Calculated properties

compound, system, functional, remark, result
thermal ALD of CoSi2 on Co/Si-terminated CoSi2(110) using CoH(PF3)4 and then SiH2I2, "doses: 10 Pa for 2 s then 100 Pa for 10 s, with 5 s purges", a mean-field microkinetic model on RPBE//rev-vdW-DF2 (worse than guessing on published processes), "this model missed its lab check; growth from the precursor alone may be false; some by-products' volatility is assumed; no growth of CoSi2; that may be false, as this functional puts deposition too far uphill", net number of Co atoms deposited per unit area per cycle at 100 °C 0.00 atoms/nm²; net number of Si atoms deposited per unit area per cycle at 100 °C 0.00 atoms/nm²; net number of Co atoms deposited per unit area per cycle at 200 °C 0.00 atoms/nm²; net number of Si atoms deposited per unit area per cycle at 200 °C 0.00 atoms/nm²; net number of Co atoms deposited per unit area per cycle at 300 °C 0.00 atoms/nm²; net number of Si atoms deposited per unit area per cycle at 300 °C 0.0065 atoms/nm²
"thermal ABC-type ALD of CoSi (A = CoH(PF3)4, B = SiCl4, C = H2) on Co/Si-terminated CoSi(100)", "doses: 10 Pa for 2 s then 100 Pa for 10 s then 100 Pa for 10 s, with 5 s purges", a mean-field microkinetic model on rev-vdW-DF2 (worse than guessing on published processes), "this model missed its lab check; growth from the precursor alone may be false; some by-products' volatility is assumed; no growth of CoSi; that may be false, as this functional puts deposition too far uphill; not yet steady", net number of Co atoms deposited per unit area per cycle at 300 °C 0.00 atoms/nm²; net number of Si atoms deposited per unit area per cycle at 300 °C 0.0086 atoms/nm²
atomic layer deposition (thermal) of cobalt on Co(0001) from Co(tmeda)Cl2 and then CH3CH(CH3)OH, "doses: 10 Pa for 2 s then 100 Pa for 10 s, with 5 s purges, tmeda: tetramethylethylenediamine", a mean-field microkinetic model on r²SCAN+rVV10//rev-vdW-DF2 (worse than guessing on published processes), "this model missed its lab check; the model has no sink for the precursor's carbon, so any that stays limits growth; no growth of Co, with solid C favoured; that may be false, as this functional puts deposition too far uphill", net number of Co atoms deposited per unit area per cycle at 100 °C 0.00 atoms/nm²; net number of Co atoms deposited per unit area per cycle at 200 °C 0.00 atoms/nm²